| Formula | System | Functional | Remark | ΔE_sub [eV] |
|---|---|---|---|---|
| h-InYO₃ | W_Y (site 2 of 2), 1 in every 6 substituted | optB88-vdW | doubtful: it includes the strain energy of another functional's geometry | 7.48 |